Simulation summary

Compound & Space group & Case & Method & Remark & Result \\
\hline
α-cristobalite SiO₂(101) with a single-silanol density of 4.9 nm⁻² & - & loss peak (mostly the O-H stretch of weakly hydrogen-bonded OH bonded to Si; the higher in wavenumber of 2 such) in the infrared difference spectrum (after less before, reacting groups only, field normal to the surface, 20 cm-1 line width) of the step O-H* + Si(nPr)(OMe)3 → O-Si(nPr)(OMe)2* + MeOH, supercell cross-section 1.6 nm² & r²SCAN+rVV10 & such values missed their lab check in r2SCAN+rVV10; the product may have lower forms & harmonic frequency 3773 1/cm \\
amorphous In-Ga oxide (In:Ga = 3:1) & - & O atom (bonded to 4 In; to 3 In and 1 Ga without the defect; 2.51 Å from the defect) at interstitial H (charge -1; as a hydroxyl; nearest metals In at 2.5 Å, In at 2.5 Å, In at 2.6 Å, In at 2.8 Å and In at 3.2 Å) & HSE06 on r²SCAN geometries & such values missed their lab check; a learned potential made the glass; metals trap two of the electrons, and in HSE06 such forms are almost never as stable as charge +1; includes a lasting rearrangement of the glass & ¹⁷O quadrupolar coupling constant C_Q 1.88 MHz \\
molybdenum hemicarbide & Pbcn, no. 60 & vacancy-mediated migration of rhenium, substituting for Mo, with an Mo vacancy partner, cell setting a < c < b & DFT-r2SCAN & not checked against measurements & solute–vacancy binding energy (positive = attractive) 0.22 eV \\
gaseous PI2 & - & name: phosphorus diiodide & G0W0@ωB97X-D3(BJ)//ωB97X-D3(BJ) & not checked against measurements & binding energy of occupied level 7, counted from the highest, with levels of like energy grouped 11.9 eV; binding energy of occupied level 8, counted from the highest, with levels of like energy grouped 12.7 eV; binding energy of occupied level 9, counted from the highest, with levels of like energy grouped 17.4 eV; binding energy of occupied level 10, counted from the highest, with levels of like energy grouped 18.2 eV; binding energy of occupied level 11, counted from the highest, with levels of like energy grouped 21.5 eV; binding energy of occupied level 12, counted from the highest, with levels of like energy grouped 22.9 eV \\
nonpolar orthorhombic Pbcn polymorph of HfO₂ at cation fractions of 6.25% La and 6.25% Ta & - & on a (001) polar-phase template at -2% epitaxial strain, in its own energetically favored orientation, one Hf₂₈La₂Ta₂O₆₄ quasirandom configuration & r²SCAN+rVV10 & - & effective coordination number (ECN) of La 6.4; average length of bonds to La 2.379 angstrom; effective coordination number (ECN) of Hf 5.8; average length of bonds to Hf 2.081 angstrom; effective coordination number (ECN) of Ta 5.6; average length of bonds to Ta 1.986 angstrom \\
VCl₄···(CH₃)₃CNH₂ reactant complex on the gas-phase protonolysis pathway to V((CH₃)₃CNH)Cl₃ + HCl & - & in the doublet electronic state & PW6B95-D3(BJ)//ωB97X-D3(BJ) & not checked against measurements & enthalpy relative to the separated reactants at 298 K -69.9 kJ mol⁻¹ \\
wurtzite AlN & P63mc & S on N's site next to a vacancy of Al, charge +1, spin 3/2, about Cs symmetry, nucleus: Al with 4 N at 1.88 to 1.89 Å, 1.88 Å from the atom with the most spin, mean of 2 alike, the lower in isotropic coupling's size of 2 such & PBEsol on HSE06 geometries & the ground state is unsure; the isotropic part lacks core polarization & ²⁷Al Fermi contact coupling A_iso -7.63 MHz; b(²⁷Al) = (A_∥ − A_iso)/2 0.28 MHz \\
C-type (bixbyite) In₂O₃(111) without adsorbates & - & F atom (in F5Mo; bonded to Mo, and to In of the surface; F-Mo 2.07 Å, F-surface In 2.17 Å) of reacted MoF6 (split into F5MoO (with O from the slab, on In) and F (on In)), coverage 0.56 × 10¹⁴ cm⁻² & r²SCAN+rVV10 & other products may be lower & height along the surface normal, measured from the adsorbate-free slab's topmost heavy atom 0.9 angstrom \\
Ta substituting for Al at the Σ11 (113)[1-10] symmetric tilt grain boundary in L12 Al3Sc & - & one solute atom per 1.11 nm² & DFT-PBEsol & not checked against measurements & Rice-Wang change in work of separation per solute atom, solute at its most stable site on either fracture surface (negative if embrittling) 0.25 eV \\
missing nitrogen atom near the interface of Al₀.₅Ga₀.₅N coherently grown on GaN(0001) & - & 4.2 Å into the GaN from interface 1 (Ga-face (0001) GaN against Al₀.₅Ga₀.₅N), site bonded to 4 Ga & TASK & one site in one model; one charge is only metastable; the same calculation in HSE06 missed its lab check & defect transition level (+3/+1) above E_V of GaN -0.03 eV; defect transition level (+2/+1) above E_V of GaN -0.12 eV \\
In-Ga-Zn oxide (amorphous, 1:4:1 metal atomic ratio) & - & O atom (bonded to 3 Ga; 2.94 Å from the defect) at an O vacancy (charge 0; the missing O was bonded to 3 Ga; nearest metals Ga at 2.2 Å, Ga at 2.3 Å, Ga at 2.3 Å, Zn at 2.8 Å and Ga at 3.1 Å) & DFT-r2SCAN & such values missed their lab check; a learned potential made the glass; includes a lasting rearrangement of the glass & ¹⁷O quadrupolar coupling constant C_Q 6.32 MHz; electric field gradient asymmetry parameter 0.40 \\
TaC & Fm-3m & interstitial S, most stable site, S takes a site of C and pushes that atom out, S next to 1 C and 6 Ta, host C displaced off the lattice sites, S taken from H2S with release of H2 & r²SCAN+rVV10 on rescaled r²SCAN geometries & not checked against measurements; the small cell strains the interstitial, raising its energy & E_sol (no ZPE) 7.06 eV; solution energy with zero-point vibrational energy (ZPVE) evaluated at the r2SCAN level 7.00 eV \\
short-circuited TiN(111)/Hf₀.₅Zr₀.₅O₂(001)/TiN(111) capacitor with a polar Pca2_1 film and Ti-terminated electrodes & - & 8 cation planes thick, ordered alloy, rock-salt TiN strained to fit the film, abrupt single-domain model, polarization counted from cubic fluorite, with Nb in place of all the outermost cations and 1/2 O added for each outermost cation at its top interface, at the bottom electrode & r²SCAN+rVV10 & this method missed its lab check; includes any change in the interface's bonding & n-type Schottky barrier for P away from the electrode relative to P toward it 0.62 eV; screening length λ_eff 0.057 angstrom \\
amorphous Ga-Zn-O with Ga:Zn = 2:1 & - & O atom (bonded to 2 Ga and 1 Zn at 1.80 to 1.98 Å), no defects, quench #6 & LAK on r²SCAN geometries & such values missed their lab check; a learned potential made the glass & ¹⁷O quadrupolar coupling constant C_Q 4.93 MHz \\
aluminum-substituted ZrO₂ in the polar oIII phase (Pca2_1, 12.5 cat.% dopant aggregated on neighboring cation sites, compensated by V_O on 3.12% of the O sublattice) & - & stress-free Zr₂₈Al₄O₆₂ supercell, uniform polarization switching with interchange of the polar and nonpolar layers & r²SCAN+rVV10 & this method missed its lab check; real films switch at far lower fields & intrinsic coercive field from the maximum slope of the switching path, forward 5.6 MV/cm; intrinsic coercive field for backward switching, from the steepest slope of the energy path 6.7 MV/cm \\
one adsorbed Os atom on an Pd(111) substrate & - & - & transition-state theory on r²SCAN+rVV10 with PBEsol's prefactor & this method missed its lab check on barriers; functionals disagree on its spin; the slab's magnetism may be an artefact & jump rate per path along the easiest diffusion direction at 25 °C 1.6e+10 s⁻¹; jump rate per path along the easiest diffusion direction at 100 °C 4.5e+10 s⁻¹ \\
In-Ga-Zn oxide (amorphous, 3:1:2 metal atomic ratio) & - & O atom (bonded to 4 In; 2.79 Å from the defect) at an O vacancy holding two H (charge 0; as two H on metals; the missing O was bonded to 4 In; nearest metals In at 2.1 Å, In at 2.2 Å, In at 2.5 Å, In at 2.5 Å and Ga at 3.6 Å) & DFT-r2SCAN & not checked against measurements; a learned potential made the glass; with the core hole its sign may differ & initial-state O 1s core-level binding energy shift relative to the O average in the defect-free film 0.22 eV; defect-induced initial-state shift in the O 1s binding energy of the same atom 0.39 eV \\
In-Ga-Zn oxide (amorphous, 3:2:1 metal atomic ratio) & - & O atom (bonded to 3 In and 1 Zn; 3.44 Å from the defect) at an O vacancy with one H 2.8 Å away (charge -1; as H on metal; the missing O was bonded to 4 In; the metals nearest to the vacant site are In at 1.7 Å, In at 2.0 Å, In at 2.2 Å, In at 2.4 Å and Ga at 3.4 Å) & LAK on r²SCAN geometries & such values missed their lab check; a learned potential made the glass; it may ionize in a larger cell; metals trap two of the electrons, and in HSE06 such forms are almost never as stable as charge +1 & ¹⁷O quadrupolar coupling constant C_Q 2.26 MHz \\
bare β-Ga2O3(010) & - & ordered monolayer of the alcohol C18H38O (R-OH → RO* + H*, R = octadecyl, H* on a surface anion), 1.46 molecules per nm², 1 per cell & optB88-vdW on rev-vdW-DF2 geometries & this kind of calculation missed its lab check; such changes were mostly too negative; includes a rearrangement of the surface & ΔWF upon coating (vacuum-level offset, band bending not included) -0.15 eV \\
zirconium(III) nitride & Fm3̄m, no. 225 & Br at a vacancy trap on the N sublattice, Br with 6 Zr and 12 N neighbors & PBEsol on rescaled r²SCAN geometries & not checked against measurements; the small cell strains the interstitial, raising its energy & E_b of interstitial Br to the vacancy (no ZPE, E_b > 0 for attraction) 6.14 eV; E_b(Br–vacancy) for interstitial Br (positive = bound, incl. r²SCAN ZPE) 6.14 eV \\
θ-TaN(0001), with a full layer of NH in the places of the next N & - & band of the bend of NH bonded to three Ta (the highest in wavenumber of 3 such; 3 modes per cell), supercell cross-section 0.9 nm² & DFT-PBEsol & such values missed their lab check in r2SCAN+rVV10; an idealized termination & intensity-weighted mean harmonic frequency 761 1/cm \\
the gas-phase dissociative electron attachment e⁻ + Te(NEtMe)2 → Te(NEtMe)⁻ + NEtMe & - & - & PBE0-D3(BJ)//ωB97X-D3(BJ) & not checked against measurements & reaction threshold energy from thermochemistry at 0 K 0.06 eV \\
ordered Mg₀.₁₂₅Zn₀.₈₇₅Se & F4̄3m, no. 216 & substitutional iron on the zinc site (FeZn), ordered alloy, 24g site, CN = 4 (Se), mean bond 2.46 Å & DD-RSH-CAM & this method missed its lab check on levels & free-to-bound emission linewidth at room temperature (electron capture in charge state +1) 0.31 eV \\
the second transition state in the aqueous cleavage of the Si-O bond of Si(CH2CH2CF3)(CH3)2-OSiH3 (a cluster model of a silylated oxide or low-k film) by acid hydrolysis with H3O⁺ & - & 3 further explicit waters, etchant at 1 mol/L, associative path; at this point: Si-O breaks & B3LYP-D4/C-PCM & - & Si-O bond distance (bond to the leaving group) 2.340 angstrom; magnitude of the imaginary frequency ν‡ 54 1/cm \\